First-principles data

| crystal | space group | method | result |
|---|---|---|---|
| orthorhombic Ti$_{3}$Nb$_{2}$MoB$_{4}$ | #38 | r²SCAN | principal component of the electric field gradient at the niobium site 7.59 ×10²¹ V/m²; Nb quadrupolar asymmetry parameter η$_{Q}$ 0.13; magnitude of e²qQ/h at the Nb site 58.7 MHz; position of the highest-frequency peak in the niobium NQR spectrum 9.77 MHz; principal component of the electric field gradient at the molybdenum site 3.20 ×10²¹ V/m²; Mo quadrupolar asymmetry parameter η$_{Q}$ 0.85 |
| orthorhombic CaBiO$_{2}$(NO$_{3}$) | #44 | r²SCAN+rVV10 | principal component of the electric field gradient at the calcium site 3.19 ×10²¹ V/m²; Ca quadrupolar asymmetry parameter η$_{Q}$ 0.27; magnitude of e²qQ/h at the Ca site 3.15 MHz; position of the highest-frequency peak in the calcium NQR spectrum 0.669 MHz; principal component of the electric field gradient at the bismuth site 19.6 ×10²¹ V/m²; Bi quadrupolar asymmetry parameter η$_{Q}$ 0.58 |
| tetragonal SrMg$_{9}$Au$_{2}$ | #141 | r²SCAN | principal component of the electric field gradient at the strontium site -1.11 ×10²¹ V/m²; Sr quadrupolar asymmetry parameter η$_{Q}$ 0.00; magnitude of e²qQ/h at the Sr site 8.16 MHz; position of the highest-frequency peak in the strontium NQR spectrum 1.36 MHz |
| orthorhombic ZrTa$_{3}$ | #65 | r²SCAN | principal component of the electric field gradient at the zirconium site -13.2 ×10²¹ V/m²; Zr quadrupolar asymmetry parameter η$_{Q}$ 0.42; magnitude of e²qQ/h at the Zr site 56.0 MHz; position of the highest-frequency peak in the zirconium NQR spectrum 16.3 MHz |
| orthorhombic HfCu$_{6}$Al | #25 | r²SCAN | principal component of the electric field gradient at the hafnium site 3.98 ×10²¹ V/m²; Hf quadrupolar asymmetry parameter η$_{Q}$ 0.54; magnitude of e²qQ/h at the Hf site 324 MHz; position of the highest-frequency peak in the hafnium NQR spectrum 67.4 MHz; principal component of the electric field gradient at the aluminum site -0.14 ×10²¹ V/m²; Al quadrupolar asymmetry parameter η$_{Q}$ 0.96 |
| orthorhombic SrCoZn | #74 | r²SCAN | principal component of the electric field gradient at the strontium site 3.84 ×10²¹ V/m²; Sr quadrupolar asymmetry parameter η$_{Q}$ 0.74; magnitude of e²qQ/h at the Sr site 28.3 MHz; position of the highest-frequency peak in the strontium NQR spectrum 4.50 MHz; principal component of the electric field gradient at the cobalt site 2.94 ×10²¹ V/m²; Co quadrupolar asymmetry parameter η$_{Q}$ 0.81 |
| hexagonal Mo$_{2}$Fe$_{3}$Ni | #194 | r²SCAN | principal component of the electric field gradient at the nickel site 2.36 ×10²¹ V/m²; Ni quadrupolar asymmetry parameter η$_{Q}$ 0.00; magnitude of e²qQ/h at the Ni site 9.24 MHz; position of the highest-frequency peak in the nickel NQR spectrum 4.62 MHz |
| orthorhombic SmCoSi$_{2}$ | #63 | r²SCAN | principal component of the electric field gradient at the cobalt site -0.60 ×10²¹ V/m²; Co quadrupolar asymmetry parameter η$_{Q}$ 0.55; magnitude of e²qQ/h at the Co site 6.13 MHz; position of the highest-frequency peak in the cobalt NQR spectrum 1.27 MHz |
| NaPb2MoF8 | P2/m | r²SCAN+U | principal component of the electric field gradient at the sodium site -1.96 ×10²¹ V/m²; Na quadrupolar asymmetry parameter η$_{Q}$ 0.43; magnitude of e²qQ/h at the Na site 4.93 MHz; position of the highest-frequency peak in the sodium NQR spectrum 2.54 MHz; principal component of the electric field gradient at the lead site 16.8 ×10²¹ V/m²; Pb quadrupolar asymmetry parameter η$_{Q}$ 0.74 |
| monoclinic MgV$_{6}$O$_{15}$ | #8 | r²SCAN+U | principal component of the electric field gradient at the magnesium site -2.38 ×10²¹ V/m²; Mg quadrupolar asymmetry parameter η$_{Q}$ 0.30; magnitude of e²qQ/h at the Mg site 11.5 MHz; position of the highest-frequency peak in the magnesium NQR spectrum 3.38 MHz |
| tetragonal Ti$_{2}$Ni$_{2}$Al | #136 | r²SCAN | principal component of the electric field gradient at the nickel site 3.84 ×10²¹ V/m²; Ni quadrupolar asymmetry parameter η$_{Q}$ 0.36; magnitude of e²qQ/h at the Ni site 15.0 MHz; position of the highest-frequency peak in the nickel NQR spectrum 7.68 MHz; principal component of the electric field gradient at the aluminum site 2.06 ×10²¹ V/m²; Al quadrupolar asymmetry parameter η$_{Q}$ 0.00 |
| monoclinic La$_{4}$Ir$_{2}$Cu | #12 | r²SCAN | principal component of the electric field gradient at the copper site -8.48 ×10²¹ V/m²; Cu quadrupolar asymmetry parameter η$_{Q}$ 0.34; magnitude of e²qQ/h at the Cu site 45.1 MHz; position of the highest-frequency peak in the copper NQR spectrum 23.0 MHz |
| tetragonal Rh$_{4}$CuZn$_{3}$ | #139 | r²SCAN | principal component of the electric field gradient at the rhodium site 0.94 ×10²¹ V/m²; Rh quadrupolar asymmetry parameter η$_{Q}$ 0.92; principal component of the electric field gradient at the copper site -0.09 ×10²¹ V/m²; Cu quadrupolar asymmetry parameter η$_{Q}$ 0.00; magnitude of e²qQ/h at the Cu site 0.492 MHz; position of the highest-frequency peak in the copper NQR spectrum 0.246 MHz |
| cubic EuRhF$_{6}$ | #225 | r²SCAN | principal component of the electric field gradient at the rhodium site 1.90 ×10²¹ V/m²; Rh quadrupolar asymmetry parameter η$_{Q}$ 0.00; principal component of the electric field gradient at the fluorine site 15.6 ×10²¹ V/m²; F quadrupolar asymmetry parameter η$_{Q}$ 0.04 |
| TcPt3 | I4/mmm | r²SCAN | principal component of the electric field gradient at the technetium site 2.70 ×10²¹ V/m²; Tc quadrupolar asymmetry parameter η$_{Q}$ 0.23; magnitude of e²qQ/h at the Tc site 8.41 MHz; position of the highest-frequency peak in the technetium NQR spectrum 1.40 MHz |
| orthorhombic In$_{2}$IrO$_{6}$ | #58 | r²SCAN | principal component of the electric field gradient at the indium site 3.85 ×10²¹ V/m²; In quadrupolar asymmetry parameter η$_{Q}$ 0.32; magnitude of e²qQ/h at the In site 71.9 MHz; position of the highest-frequency peak in the indium NQR spectrum 11.9 MHz |
| Engel's salt (KMgH$_{9}$C$_{2}$O$_{10}$) | - | r²SCAN | principal component of the electric field gradient at the potassium site 1.83 ×10²¹ V/m²; K quadrupolar asymmetry parameter η$_{Q}$ 0.68; magnitude of e²qQ/h at the K site 2.67 MHz; position of the highest-frequency peak in the potassium NQR spectrum 1.43 MHz; principal component of the electric field gradient at the magnesium site 0.33 ×10²¹ V/m²; Mg quadrupolar asymmetry parameter η$_{Q}$ 0.29 |
| FeRhIrPt | Pmmm | r²SCAN | principal component of the electric field gradient at the iron site -1.00 ×10²¹ V/m²; Fe quadrupolar asymmetry parameter η$_{Q}$ 0.89; principal component of the electric field gradient at the rhodium site -1.94 ×10²¹ V/m²; Rh quadrupolar asymmetry parameter η$_{Q}$ 0.16 |
| monoclinic RhSiTe | #14 | r²SCAN | principal component of the electric field gradient at the rhodium site 4.04 ×10²¹ V/m²; Rh quadrupolar asymmetry parameter η$_{Q}$ 0.23; principal component of the electric field gradient at the silicon site -7.31 ×10²¹ V/m²; Si quadrupolar asymmetry parameter η$_{Q}$ 0.11; principal component of the electric field gradient at the tellurium site -5.85 ×10²¹ V/m²; Te quadrupolar asymmetry parameter η$_{Q}$ 0.94 |
| tetragonal ScMgZrCu | #99 | r²SCAN | principal component of the electric field gradient at the scandium site -0.89 ×10²¹ V/m²; Sc quadrupolar asymmetry parameter η$_{Q}$ 0.00; magnitude of e²qQ/h at the Sc site 4.75 MHz; position of the highest-frequency peak in the scandium NQR spectrum 1.02 MHz; principal component of the electric field gradient at the magnesium site -0.73 ×10²¹ V/m²; Mg quadrupolar asymmetry parameter η$_{Q}$ 0.00 |
| monoclinic RaSrP$_{6}$ | #8 | r²SCAN | principal component of the electric field gradient at the radium site -13.2 ×10²¹ V/m²; Ra quadrupolar asymmetry parameter η$_{Q}$ 0.22; principal component of the electric field gradient at the strontium site -3.63 ×10²¹ V/m²; Sr quadrupolar asymmetry parameter η$_{Q}$ 0.72; magnitude of e²qQ/h at the Sr site 26.8 MHz; position of the highest-frequency peak in the strontium NQR spectrum 4.27 MHz |
| monoclinic Ni$_{2}$MnCl$_{6}$ | #12 | r²SCAN+U+rVV10 | principal component of the electric field gradient at the nickel site -0.40 ×10²¹ V/m²; Ni quadrupolar asymmetry parameter η$_{Q}$ 0.39; magnitude of e²qQ/h at the Ni site 1.56 MHz; position of the highest-frequency peak in the nickel NQR spectrum 0.802 MHz; principal component of the electric field gradient at the manganese site 1.08 ×10²¹ V/m²; Mn quadrupolar asymmetry parameter η$_{Q}$ 0.85 |
| orthorhombic V$_{6}$Cr$_{5}$Si | #71 | r²SCAN | principal component of the electric field gradient at the silicon site 0.52 ×10²¹ V/m²; Si quadrupolar asymmetry parameter η$_{Q}$ 0.63 |
| tetragonal CaRh$_{2}$B$_{2}$N | #139 | r²SCAN | principal component of the electric field gradient at the calcium site -1.96 ×10²¹ V/m²; Ca quadrupolar asymmetry parameter η$_{Q}$ 0.00; magnitude of e²qQ/h at the Ca site 1.93 MHz; position of the highest-frequency peak in the calcium NQR spectrum 0.414 MHz; principal component of the electric field gradient at the rhodium site 11.4 ×10²¹ V/m²; Rh quadrupolar asymmetry parameter η$_{Q}$ 0.00 |
| tetragonal Ba$_{2}$ZnS$_{2}$F$_{2}$ | #115 | r²SCAN | principal component of the electric field gradient at the barium site 2.97 ×10²¹ V/m²; Ba quadrupolar asymmetry parameter η$_{Q}$ 0.45; magnitude of e²qQ/h at the Ba site 17.0 MHz; position of the highest-frequency peak in the barium NQR spectrum 8.76 MHz; principal component of the electric field gradient at the zinc site 2.62 ×10²¹ V/m²; Zn quadrupolar asymmetry parameter η$_{Q}$ 0.00 |
| orthorhombic LaY$_{2}$As$_{3}$ | #71 | r²SCAN+rVV10 | principal component of the electric field gradient at the lanthanum site -3.17 ×10²¹ V/m²; La quadrupolar asymmetry parameter η$_{Q}$ 0.07; magnitude of e²qQ/h at the La site 15.8 MHz; position of the highest-frequency peak in the lanthanum NQR spectrum 3.38 MHz; principal component of the electric field gradient at the yttrium site 1.46 ×10²¹ V/m²; Y quadrupolar asymmetry parameter η$_{Q}$ 0.01 |
| monoclinic SrZn$_{11}$Ga | #12 | r²SCAN | principal component of the electric field gradient at the strontium site 1.40 ×10²¹ V/m²; Sr quadrupolar asymmetry parameter η$_{Q}$ 0.49; magnitude of e²qQ/h at the Sr site 10.4 MHz; position of the highest-frequency peak in the strontium NQR spectrum 1.69 MHz; principal component of the electric field gradient at the gallium site -2.31 ×10²¹ V/m²; Ga quadrupolar asymmetry parameter η$_{Q}$ 0.63 |
| orthorhombic Ba$_{5}$Sn$_{2}$As$_{6}$ | #55 | r²SCAN+rVV10 | principal component of the electric field gradient at the tin site -6.24 ×10²¹ V/m²; Sn quadrupolar asymmetry parameter η$_{Q}$ 0.60 |
| Ba4UTi3O12 | I4/mmm | r²SCAN+U | principal component of the electric field gradient at the barium site 6.79 ×10²¹ V/m²; Ba quadrupolar asymmetry parameter η$_{Q}$ 0.13; magnitude of e²qQ/h at the Ba site 38.8 MHz; position of the highest-frequency peak in the barium NQR spectrum 19.4 MHz |
| hexagonal WGaAl$_{4}$ | #182 | r²SCAN | principal component of the electric field gradient at the tungsten site 8.01 ×10²¹ V/m²; W quadrupolar asymmetry parameter η$_{Q}$ 0.00; principal component of the electric field gradient at the gallium site 3.25 ×10²¹ V/m²; Ga quadrupolar asymmetry parameter η$_{Q}$ 0.00; magnitude of e²qQ/h at the Ga site 13.4 MHz; position of the highest-frequency peak in the gallium NQR spectrum 6.71 MHz |
| triclinic CuSc$_{6}$Br$_{10}$ | #2 | r²SCAN+rVV10 | principal component of the electric field gradient at the copper site 0.44 ×10²¹ V/m²; Cu quadrupolar asymmetry parameter η$_{Q}$ 0.76; magnitude of e²qQ/h at the Cu site 2.33 MHz; position of the highest-frequency peak in the copper NQR spectrum 1.27 MHz |
| tetragonal Sr$_{4}$TlSb$_{3}$O | #140 | r²SCAN+rVV10 | principal component of the electric field gradient at the strontium site -6.54 ×10²¹ V/m²; Sr quadrupolar asymmetry parameter η$_{Q}$ 0.44; magnitude of e²qQ/h at the Sr site 48.3 MHz; position of the highest-frequency peak in the strontium NQR spectrum 7.92 MHz; principal component of the electric field gradient at the thallium site 22.5 ×10²¹ V/m²; Tl quadrupolar asymmetry parameter η$_{Q}$ 0.00 |